Calculated properties

r²SCAN predicts that an O atom (bonded to 1 Ga and 2 Zn; 3.13 Å from the defect) at interstitial H (charge -1; as H on metal; nearest metals Zn at 1.6 Å, Zn at 1.8 Å, Zn at 3.3 Å, Ga at 3.4 Å and Ga at 3.7 Å) in low-density amorphous InGaZnO4 (5.24 g/cm³) (remark: not checked against measurements; a learned potential made the glass; usually not the lowest form at this charge; without the cell's charged background, about 0.2 eV higher per unit of positive charge; with the core hole its sign may differ) has an initial-state O 1s binding energy relative to the average for oxygen in the defect-free film of -0.58 eV and a change in the atom's initial-state O 1s binding energy on introducing the defect of -0.21 eV. r²SCAN gives an O atom (neighbours In at 2.09 Å (which has 5 O), In at 2.17 Å (5 O), In at 2.19 Å (5 O); 2.44 Å from the defect) at an O vacancy (charge +2; the missing O was bonded to 4 In; nearest metals In at 2.3 Å, In at 2.4 Å, In at 2.5 Å, In at 2.6 Å and In at 3.6 Å) in amorphous In-Ga-Zn oxide (In:Ga:Zn = 3:1:1) (remark: not checked against measurements; a learned potential made the glass; without the cell's charged background, about 0.2 eV higher per unit of positive charge; with the core hole its sign may differ) an initial-state O 1s binding energy relative to the average for oxygen in the defect-free film of 0.41 eV and a change in the atom's initial-state O 1s binding energy on introducing the defect of 0.80 eV. r²SCAN gives an O atom (bonded to 2 In and 2 Zn; 3.00 Å from the defect) at interstitial H (charge -1; as H on metal; nearest metals In at 1.7 Å, In at 2.1 Å, Zn at 2.9 Å, Ga at 3.0 Å and In at 3.1 Å) in a-In–Ga–Zn–O with cation ratio In:Ga:Zn = 4:2:3 (remark: not checked against measurements; a learned potential made the glass; usually not the lowest form at this charge; without the cell's charged background, about 0.2 eV higher per unit of positive charge; with the core hole its sign may differ) an initial-state O 1s binding energy relative to the average for oxygen in the defect-free film of -0.01 eV and a change in the atom's initial-state O 1s binding energy on introducing the defect of -0.08 eV. r²SCAN predicts that an O atom (bonded to 3 In and 1 Zn; to 3 In without the defect; 3.72 Å from the defect) at an O vacancy holding one H (charge +1; as H on metal; the missing O was bonded to 1 In, 1 Ga and 2 Zn; nearest metals In at 1.9 Å, Zn at 2.0 Å, Zn at 2.1 Å, Ga at 2.2 Å and Ga at 3.6 Å) in amorphous In-Ga-Zn oxide (In:Ga:Zn = 2:1:1) (remark: not checked against measurements; a learned potential made the glass; without the cell's charged background, about 0.2 eV higher per unit of positive charge; with the core hole its sign may differ) has an initial-state O 1s binding energy relative to the average for oxygen in the defect-free film of -0.21 eV and a change in the atom's initial-state O 1s binding energy on introducing the defect of 0.12 eV. r²SCAN predicts that an O atom (bonded to 2 Ga and 1 Zn; 3.85 Å from the defect) at interstitial H (charge +1; as a hydroxyl; nearest metals Ga at 2.4 Å, Ga at 2.5 Å, Ga at 2.5 Å, Zn at 2.6 Å and Zn at 2.7 Å) in a-GaZnO (Ga:Zn = 1:1) (remark: not checked against measurements; a learned potential made the glass; without the cell's charged background, about 0.2 eV higher per unit of positive charge; with the core hole its sign may differ) has an initial-state O 1s binding energy relative to the average for oxygen in the defect-free film of 0.24 eV and a change in the atom's initial-state O 1s binding energy on introducing the defect of 0.22 eV. r²SCAN predicts that an O atom (bonded to 2 Ga and 1 Zn; 3.32 Å from the defect) at an O vacancy holding two H (charge +2; as one H on metal and a hydroxyl; the missing O was bonded to 1 Ga and 3 Zn; nearest metals Ga at 1.7 Å, Zn at 2.0 Å, Zn at 2.1 Å, Zn at 2.4 Å and Ga at 3.3 Å) in a-In–Ga–Zn–O with cation ratio In:Ga:Zn = 1:3:6 (remark: not checked against measurements; a learned potential made the glass; includes a lasting rearrangement of the glass; without the cell's charged background, about 0.2 eV higher per unit of positive charge; with the core hole its sign may differ) has an initial-state O 1s binding energy relative to the average for oxygen in the defect-free film of -0.02 eV and a change in the atom's initial-state O 1s binding energy on introducing the defect of 0.07 eV. r²SCAN gives an O atom (bonded to 1 Ga and 3 Zn; 3.22 Å from the defect) at interstitial H (charge +1; as a hydroxyl; nearest metals Zn at 2.4 Å, Zn at 2.5 Å, Zn at 2.5 Å, Zn at 2.6 Å and Zn at 2.6 Å) in amorphous Ga-Zn oxide (Ga:Zn = 1:5) (remark: not checked against measurements; a learned potential made the glass; without the cell's charged background, about 0.2 eV higher per unit of positive charge; with the core hole its sign may differ) an initial-state O 1s binding energy relative to the average for oxygen in the defect-free film of 0.23 eV and a change in the atom's initial-state O 1s binding energy on introducing the defect of -0.01 eV.